Calculated properties

r²SCAN run on EuYGe2O7 [#5] finished: EFG tensor eigenvalue Vzz for Y = 7.84 ×10²¹ V/m², Y quadrupolar asymmetry parameter ηQ = 0.78, EFG tensor eigenvalue Vzz for Ge = 6.08 ×10²¹ V/m², Ge quadrupolar asymmetry parameter ηQ = 0.16, Ge NQCC (absolute value) = 28.8 MHz, maximum germanium nuclear quadrupole resonance (NQR) frequency = 4.79 MHz
r2SCAN+rVV10 run on C8H16Cl5NbO2 [#2] finished: EFG tensor eigenvalue Vzz for Nb = -13.3 ×10²¹ V/m², Nb quadrupolar asymmetry parameter ηQ = 0.09, Nb NQCC (absolute value) = 103 MHz, maximum niobium nuclear quadrupole resonance (NQR) frequency = 17.1 MHz